Q: What does GGA-PBEsol give for SrPtAl2 (R-3m)?
A: The D(E) averaged from about 0.4 eV below to about 0.4 eV above EF is 0.606 states/eV per atom.

Task: estimate the GGA-PBEsol result for B-site O (O_B) in Ir₅CrSc₂B₂ (P4/mbm, tetragonal) (1 out of 8).
Answer: D(E) averaged from about 0.4 eV below to about 0.4 eV above EF 0.552 states/eV per atom, spin polarization near the Fermi level 45.86 %, total spin moment ms of the cell 7.524 μB and largest atomic spin magnetic moment 2.019 μB

Q: What does HSE give for Mg-site In (In_Mg) (next to 2 Ga, 8 Mg and 2 Zn) in GaZnMg₆ (Fmmm, orthorhombic) (1 out of 24)?
A: The D(E) averaged from about 0.4 eV below to about 0.4 eV above EF is 0.346 states/eV per atom.

Task: estimate the TASK result for Nb-site Ta (Ta_Nb) (site 3 of 4) in Al₃RuNb₈C₄ (Imm2, orthorhombic) (12.5% Ta-doped).
Answer: D(E) averaged from about 0.4 eV below to about 0.4 eV above EF 0.363 states/eV per atom

Q: What does HISS give for Nb₃Ti₁₃ (Amm2, orthorhombic)?
A: The D(E) averaged from about 0.4 eV below to about 0.4 eV above EF is 0.693 states/eV per atom.

Q: What does GGA-PBEsol give for a neutral missing Ba atom (v_Ba) (site 1 of 2) in Ta₂Ba₃LiO₉ (P-3m1, trigonal) (supercell size: 30 atoms)?
A: The D(E) averaged from about 0.4 eV below to about 0.4 eV above EF is 0.794 states/eV per atom.

Task: estimate the rVV10 result for W₃TaSe₅Te₃ (Pm, monoclinic).
Answer: D(E) averaged from about 0.4 eV below to about 0.4 eV above EF 0.339 states/eV per atom

Q: What does r²SCAN give for PtAu3 (P-6m2) (remark: doubtful)?
A: The D(E) averaged from about 0.4 eV below to about 0.4 eV above EF is 0.395 states/eV per atom.

Task: estimate the r2SCAN+rVV10 result for In substituting for Ge (next to 4 Sn) in Sn5Ge7 (P3) (1 in 21).
Answer: D(E) averaged from about 0.4 eV below to about 0.4 eV above EF 0.120 states/eV per atom

Task: estimate the v2-sregTM result for a neutral H interstitial in Hf6O (R-3) (28-atom cell).
Answer: D(E) averaged from about 0.4 eV below to about 0.4 eV above EF 0.592 states/eV per atom

Task: estimate the WC result for In₅Hf₂ (P4/mbm, tetragonal).
Answer: D(E) averaged from about 0.4 eV below to about 0.4 eV above EF 0.530 states/eV per atom

Task: estimate the optB88-vdW result for Ir₂Sc₃Mg (P4/mmm, tetragonal).
Answer: D(E) averaged from about 0.4 eV below to about 0.4 eV above EF 0.579 states/eV per atom